| Compound | Symmetry | Method | Remark | Formation enthalpy [eV/atom] | lab value |
|---|---|---|---|---|---|
| orthorhombic ZnHg3S3Te | Pmn2_1 | PBEsol | - | -0.30 | - |
| tetragonal CrCo4 | I4/m | rVV10 | doubtful: it includes the strain energy of another functional's geometry | 0.07 | - |
| tetragonal Mg2HgZnTe4 | P-4m2 | BEEF-vdW | - | -0.56 | - |
| hexagonal NbS2 (niobium disulfide) | P6_3/mmc | optB86b-vdW | doubtful: it includes the strain energy of another functional's geometry | -1.23 | NbS2 (phase not stated): formation enthalpy -356 kJ/mol (298.15 K) |
| tetragonal ordered Mg0.4Cd0.6O | I4/mmm | mBEEF | doubtful: it includes the strain energy of another functional's geometry | -1.77 | - |
| orthorhombic ordered Sn0.125Ge0.875 | Pmm2 | optB88-vdW | doubtful: it includes the strain energy of another functional's geometry | 0.03 | - |
| tetragonal YPd6Ga | P4/mmm | r2SCAN-L | doubtful: it includes the strain energy of another functional's geometry | -0.64 | - |
| orthorhombic BaAu2P4 | Fddd | r2SCAN | - | -0.59 | - |
| orthorhombic Ta2WMoC4 | Pmm2 | r2SCAN+rVV10 | doubtful: it includes the strain energy of another functional's geometry | -0.25 | - |
| orthorhombic Li3TaSe2Te2 | Cmm2 | MACE-MPA-0 (machine-learned potential) | - | -0.89 | - |
| trigonal RbKZn2As2 | P-3m1 | r2SCAN | - | -0.59 | - |
| orthorhombic MoIr2 | Cmcm | r2SCAN | - | -0.35 | - |
| rhombohedral Pb2ZrNbO6 | R3m | SevenNet-0 (machine-learned potential) | - | -2.19 | - |
| Ta2CoAl3 | R-3m | PBEsol | - | -0.40 | - |
| Hf2CB | I41/amd | LDA | - | -0.73 | - |
| triclinic VZr2Se3S3 | P1 | HSE06+D3(BJ) | - | -1.42 | - |
| tetragonal Hg4SSe2Te | P-4m2 | WC | doubtful: it includes the strain energy of another functional's geometry | -0.19 | - |
| tetragonal ordered Hg0.5Zn0.5Se | I-42d | WC | doubtful: it includes the strain energy of another functional's geometry | -0.42 | - |
| trigonal CaInMnF6 | P312 | BLYP | doubtful: it includes the strain energy of another functional's geometry | -2.90 | - |
| monoclinic Sn2SiGe3 | Cm | SOGGA | - | 0.05 | - |
| orthorhombic HfZrPd3Ag | Imm2 | HSE06 | - | -0.78 | - |
| trigonal NaSrAlF6 | P312 | MS-PBEl | - | -3.46 | - |
| LaAuInGa2 | Imm2 | PBEsol | - | -0.63 | - |
| orthorhombic ZrNbAl2Ga2 | Imm2 | PBEsol | - | -0.42 | - |